Within PBE, YScAl₂O₆ in No. 14 is found to have a heat of formation of -3.07 eV atom⁻¹.
VMoC₂ in No. 123 was studied in PBE (remark: without LO-TO splitting), where its top zone-centre optical mode equals 596 cm-1.
Within PET-OMat-S (machine-learned potential), LaPd2Ga3 in P6/mmm is found to have a heat of formation of -0.75 eV atom⁻¹.
ordered Si₀.₅Ge₀.₅ in No. 119 (+3% axial strain in the [110] direction) was studied in PBEsol, where its elastic strain energy equals 6.264 meV atom⁻¹ and its stress along the uniaxial loading direction (positive for tension) equals 3.301 GPa.
Within revPBE, C54 TiSi₂ in No. 70 (P = 6 GPa) is found to have a density of states N(E) averaged over approximately EF ± 0.2 eV of 0.363 states/eV per atom.
Within PBE+D3(BJ), NbSn2S3Se3 in P3m1 is found to have a N(EF) of 0.291 states/eV per atom.
ordered Sn₀.₇₅Si₀.₂₅ in No. 115 was studied in PBE, where its cell volume per atom equals 32.2 A^3/atom.
MgSnN2 in P3m1 was studied in PET-MAD-S 1.6 (machine-learned potential), where its lowest Γ-point phonon frequency excluding acoustic modes (imaginary reported as negative) equals 140.7 cm-1.